formula; space group; system; theory; remark; bulk resistivity at room temperature [μΩ·cm]; experiment
IrCuAl2; P-6m2; on the lattice of NiCuAl2; r2SCAN meta-GGA; -; 12.1; -
Zr3Cu4Ga2 intermetallic; #189; -; DFT (PBEsol); -; 56.2; -
hafnium titanium niobium nitride HfTi2NbN4; #156; -; r2SCAN meta-GGA; -; 66.9; -
Ta2RhCu intermetallic; #123; -; DFT (PBEsol); -; 28.6; -
titanium indium silicide Ti6InSi; #187; -; DFT (PBEsol); -; 123.9; -
vanadium tungsten ruthenium carbide VWRuC; #187; -; DFT (PBEsol); -; 31.1; -
SrScAg2 intermetallic; #123; -; r2SCAN meta-GGA; -; 23.8; -
Mo6IrPt intermetallic; #123; -; DFT (PBEsol); -; 17.6; -
barium palladium phosphide BaPdP; #187; -; r2SCAN meta-GGA; -; 29.9; -
HfZnIn intermetallic; #194; -; r2SCAN meta-GGA; -; 26.9; -
LaAg2Al3 intermetallic; #191; -; r2SCAN meta-GGA; -; 17.4; -
niobium nickel silicide NbNiSi; #139; -; DFT (PBEsol); -; 27.3; -
WTiSiGe3; #8; -; DFT (PBEsol); -; 13.5; -
Co2HfSi2; I4/mmm; +3% biaxial strain in the (100) plane; r2SCAN meta-GGA; -; 14.1; -
zirconium niobium titanium nitride ZrNbTi2N4; #25; -; DFT (PBEsol); -; 23.7; -
La2CCl; #166; -; r2SCAN meta-GGA; -; 46.6; -
zirconium vanadium boride ZrVB4; #71; -; r2SCAN meta-GGA; -; 13.5; -
HfTiC; Pmn21; -; r2SCAN meta-GGA; -; 32.3; -
Mo2NiRh; Cmmm; -; r2SCAN meta-GGA; -; 17.4; -
RuRhNiAl3 intermetallic; #99; -; r2SCAN meta-GGA; -; 8.3; -
hafnium silicide HfSi2; #181; constrained to the TaSi2 lattice; DFT (PBEsol); -; 12.5; HfSi2 (Cmcm): resistivity 62 μΩ cm (bulk material, depends strongly on preparation)
face-centered cubic Ir; -; biaxially strained by +1.6% in the (111) plane; r2SCAN meta-GGA; -; 5.5; unstrained Ir (fcc, Fm-3m): resistivity 4.7 μΩ cm
dhcp Pd; -; -; r2SCAN meta-GGA; -; 19.1; Pd (Fm-3m): resistivity 10.7 μΩ cm (293 K)
titanium zirconium carbide Ti2ZrC3; #71; constrained to the Ti2VC3 lattice; r2SCAN meta-GGA; -; 9.5; -
Ta3Mo3Ge2Si; #189; -; r2SCAN meta-GGA; -; 57.0; -
zirconium titanium nitride ZrTi3N4; #47; -; DFT (PBEsol); -; 19.7; -
palladium nickel germanide PdNiGe; #129; ε_[001] = -1%, uniaxial; r2SCAN meta-GGA; -; 11.2; -
LaAg5 intermetallic; #216; -; DFT (PBEsol); -; 36.4; -
hafnium titanium niobium carbide HfTiNbC3; #107; -; DFT (PBEsol); -; 19.4; -
SrIr2Si2; I4/mmm; -; r2SCAN meta-GGA; -; 15.2; -
Ga3AlN2P2; #156; ε_[11-20] = +1.5%, uniaxial; DFT (PBEsol); doubtful; 51.8; -
La3As2S; #164; -; DFT (PBEsol); -; 25.1; -